First-principles data

[PBE] LiBr (I4/mmm), Te substituting for Br, under +2% of biaxial strain in the (001) plane, 1 in 16: length of lattice vector a = 3.973 Å, lattice parameter c = 5.486 Å, average nearest-neighbor distance at the 6-coordinate dopant site = 2.900 Å, per-atom volume change ΔV/V0 = 1.059 %